ZrTe (#186) / LDA (remark: doubtful: it includes the strain energy of another functional's geometry) / energy relative to the I41md structure: 626.4 meV/atom
TaP (#225) / RPA@r2SCAN / energy relative to the I41md structure: 532.2 meV/atom
HfPtO4 (#65), Cmmm symmetry prior to relaxation / r2SCAN+rVV10 (remark: doubtful: it includes the strain energy of another functional's geometry) / energy relative to the I41md structure: -19.01 meV/atom